DFT results

Within LDA on r²SCAN+rVV10 geometries, a free-standing (100) slab of tetragonal (P42/nmc) Hf₀.₅Zr₀.₅O₂ with 3 cation layers (orientation given in the axes of a 3.6 × 3.6 × 5.2 Å cell, Hf planes alternating with Zr planes, both faces clean) (remark: not checked against measurements) is found to have an energy of the crystal that it was cut from relative to the bulk monoclinic (P21/c) phase of 84.5 meV per cation.